Computed values

Formula & Symmetry & Case & Functional & Remark & Result \\
\hline
B$_2$Fe$_2$Gd (101) & I4/mmm, tetragonal & 13.4 Å film & HSEsol & - & calculated band-gap energy 0.00 eV \\
Fe$_3$N$_2$ (100) & Pnma, orthorhombic & 5.7 Å film & PBEsol & doubtful & work function φ 4.33 eV \\
Mo$_2$Nb$_4$W$_3$ (10$\bar{1}$0) & P$\bar{3}$m1, trigonal & 7.8 Å film & PBEsol & - & surface energy γ 3.33 J m⁻² \\
BaNiSn (001) & P2$_1$3, cubic & 13.7 Å film & HSE06 & - & calculated band-gap energy 0.00 eV \\